Computed values

transition-state theory on r²SCAN+rVV10 gives a single F adatom on a bare wurtzite ZnO (101̄0) slab (remark: this method missed its lab check on barriers; may depend on the cell and k-mesh) a k_hop,2 per path, second-easiest direction (T = 25 °C) of 3.8e-17 s⁻¹, a k_hop,2 per path, second-easiest direction (T = 100 °C) of 2.8e-11 s⁻¹, a k_hop,2 per path, second-easiest direction (T = 250 °C) of 0.00014 s⁻¹ and a k_hop,2 per path, second-easiest direction (T = 400 °C) of 0.74 s⁻¹.

PBEsol on HSE06 geometries predicts that Mg on Ga's site next to Mg on Ga's site in wurtzite GaN (space group P63mc) (charge -1, spin 1/2, about Cs symmetry, nucleus: N with 3 Ga at 1.91 to 1.92 Å and 1 Mg at 2.06 Å, 3.2 Å from the atom with the most spin) has a ¹⁴N Fermi contact hyperfine constant of 3.53 MHz, a dipolar hyperfine coupling T of ¹⁴N (A∥ = A_iso + 2T) of 3.90 MHz, a ¹⁴N quadrupole coupling constant e²qQ/h of -1.36 MHz and a site spin magnetisation (Voronoi-cell integration) of 0.077 electrons.

rev-vdW-DF2 gives adsorbed CH₂C(CH)CH₂ on Hf/N-terminated HfN(100) a net QTAIM charge on the adsorbate of -1.57 e, an adsorption-induced work function change at a coverage of one adsorbate per 1.03 nm² of 0.62 eV and a highest harmonic vibrational frequency of the adsorbate of 3033 cm-1.

CCSD(T)//ωB97X-D3(BJ) gives the gas-phase ion-pair formation e⁻ + Se(NH2)(NEt2) → Se(NH2)⁻ + NEt2⁺ (rearranged) + e⁻ (remark: not checked against measurements) a 0 K thermochemical threshold energy of 5.72 eV.

ωB97X-D3(BJ) predicts that gaseous LaCl2(NiPr2)⁺ (doublet, cation of: dichloro(diisopropylamido)lanthanum) has an E_ZPE of 5.353 eV.

r2SCAN meta-GGA gives an O atom (neighbours Zn at 1.95 Å (which has 4 O), Zn at 1.96 Å (4 O), Zn at 2.00 Å (4 O), Ga at 2.11 Å (5 O)) in non-crystalline Ga-Zn oxide of metal composition Ga:Zn = 1:5 (defect-free quenched configuration #3) (remark: not checked against measurements; a learned potential made the glass) an O 1s binding energy shift in the initial-state approximation, relative to the O mean in the pristine film of 0.26 eV.

r²SCAN+rVV10 gives the reaction Si-O + NH3 → Si-NH2 + H-O of one molecule with one Si-O bond in amorphous CaMgSi2O6 (at one 1.62 Å bond picked for a low transition state, with the attacked Si bonded to 4 O, and the leaving O to 1 Si, 2 Mg and 1 Ca at angles of 77°, 96° and 147° to the bond, before the molecule comes) (remark: a learned potential made the glass) a q_Bader(attacked Si) of 3.18 e and a leaving O Bader charge of -1.62 e.

r2SCAN meta-GGA predicts that an O atom (bonded to 2 Ga and 1 Zn; 3.51 Å from the defect) at an O vacancy (charge +2; the missing O was bonded to 1 Ga and 2 Zn; nearest metals Zn at 2.4 Å, Zn at 2.5 Å, Ga at 3.0 Å, Zn at 3.1 Å and Ga at 3.3 Å) in amorphous mixed oxide of indium, gallium and zinc in the atomic proportions 1:1:2 (remark: such values missed their lab check; a learned potential made the glass) has a C_Q(¹⁷O) of 4.31 MHz and a quadrupolar asymmetry parameter ηQ of 0.49.

rev-vdW-DF2 gives the decomposition of surface-bound CH₂CH₂N(CH₂)CH₂ to surface-bound CH₂CH₂NCH₂ and CH₂ on aluminum-terminated Ni₂Al₃(101̄1) a N-C bond length in the transition state (breaking bond) of 2.41 Å, a TS imaginary mode frequency with a frozen slab (absolute value) of 174 cm-1, a q_ads(TS), net Bader charge of -2.81 e and a ZPE(TS) − ZPE(reactant state) of -0.15 eV.

rev-vdW-DF2 gives the band of the bend of CH bonded to two C and Ru (mixed with the C-C stretch of CH bonded to two C and Ru; wag of CH2 bonded to two C; the highest in wavenumber of 8 such; 2 modes per cell) at the reacting site after the step Ru(chd)(CO)3 → Ru(chd)(CO)2* + CO (chd = 1,3-cyclohexadiene) on α-cristobalite SiO₂(101) slab bearing 4.9 single silanols (≡Si-OH) per square nanometer of surface (in-plane cell area of 1.6 nm²) (remark: such values missed their lab check in r2SCAN+rVV10; the product may have lower forms) a harmonic freq. (intensity-weighted avg.) of 1381 cm-1.

r²SCAN on an unrelaxed geometry taken from a crystal gives gaseous Co2(C8H17N2)4 (C8H17N2 has SMILES CC[N-]C(C)=NC(C)(C)C) (from the solid, SG P21/c, 4 formula units in the primitive cell) an energy of the broken-symmetry S = 0 state relative to the S = 3 state of 0.0 kJ/mol, an energy of the S = 2 state relative to the S = 3 state of 83 kJ/mol, an energy of the broken-symmetry S = 1 state relative to the S = 3 state of 86.0 kJ/mol, an energy of the S = 4 state relative to the S = 3 state of 313 kJ/mol, an energy of the S = 0 state relative to the S = 3 state of 411 kJ/mol and an energy of the S = 5 state relative to the S = 3 state of 649 kJ/mol.

HSE06 hybrid DFT gives a pair made of a vacant O site and substitutional Ca on the Y site in bixbyite O₃Y₂ (charge 0, spin 1/2, on the Y site with 6 O at a mean 2.28 Å, about C1 symmetry, nucleus: O with 4 Y at 2.25 to 2.32 Å, 4.54 Å from the atom with the most spin) an isotropic part of the ¹⁷O hyperfine tensor of -9.36 MHz, an electron–nuclear dipolar coupling constant T for ¹⁷O (A∥ = A_iso + 2T) of -2.37 MHz, an oxygen-17 quadrupole coupling constant (QCC) of 0.54 MHz, an electric field gradient asymmetry parameter of 0.78, a site spin magnetisation (Voronoi-cell integration) of 0.036 electrons and a s-orbital spin population in the atom's PAW sphere of 0.001 electrons.